First-principles data

Task: estimate the rev-vdW-DF2//r²SCAN+rVV10 result for the etch step H(g) → H (on its neighbour Ge), with the surface's Ge-Ge parted (the first reaction of H• near the Ge-Ge back bond of (*Ge)2(*SiH)GeH) on Si₀.₅Ge₀.₅(100)-(2×1), with one H on each dimer atom (1.22 nm² cell) (remark: not checked against measurements; one random arrangement of the alloy).
Answer: reaction energy ΔE_r from the isolated reactants to the product -1.17 eV